| formula | symmetry | system | theory | remark | result |
|---|---|---|---|---|---|
| α-alumina | R-3c, #167 | arsenic substituting for oxygen (As_O), net spin 0 μB at charge +3 and 1 μB at charge +2, in a metastable form at charge +2 | DFT-r2SCAN | it has rearranged away from the named sites; one charge is never the lowest (negative U) | mass-weighted displacement ΔQ between charge states +3 and +2 3.77 amu^½ Å; largest shift in atomic position between the relaxed +3 and +2 charge states 0.36 Å |
| 4H-silicon carbide | - | aluminum–fluorine defect pair (Al_Si–F_i), on the hexagonal site of Si, net spin 1 μB at charge -1 and 0 μB at charge -2 | DD-r2SCAN | one charge is never the lowest (negative U); the pair isn't bound at some charges | mass-weighted displacement ΔQ between charge states -1 and -2 1.92 amu^½ Å; largest shift in atomic position between the relaxed -1 and -2 charge states 0.25 Å |
| aluminum nitride | - | vanadium substituting for aluminum, net spin 2 μB at charge 0 and 3 μB at charge -1 | HISS | - | mass-weighted displacement ΔQ between charge states 0 and -1 0.96 amu^½ Å; largest shift in atomic position between the relaxed 0 and -1 charge states 0.11 Å |
| monoclinic hafnium oxide | P21/c, #14 | oxygen divacancy (Va_O–Va_O), on the O site with 3 Hf neighbours at a mean 2.08 Å and the O site with 3 Hf neighbours at a mean 2.08 Å, net spin 1 μB at charge +3 and 0 μB at charge +2 | DD-r2SCAN | the pair isn't bound at some charges | mass-weighted displacement ΔQ between charge states +3 and +2 3.51 amu^½ Å; largest shift in atomic position between the relaxed +3 and +2 charge states 0.22 Å |